Calculated properties

1. isolated Mo adatom on Cu(100) with 25% Ti in the top layer: RPBE (remark: not checked against measurements; the adatom is metastable, as it's lower once it enters or rearranges the surface; the added element's arrangement is assumed) activation energy for adatom hopping along the easiest direction 0.603 eV, exchange-mechanism migration barrier of the adatom at the surface 0.109 eV
2. isolated Cu adatom on Ta(110) under 1.5% biaxial tensile strain: r2SCAN+rVV10 (remark: not checked against measurements) activation energy for adatom hopping along the easiest direction 0.331 eV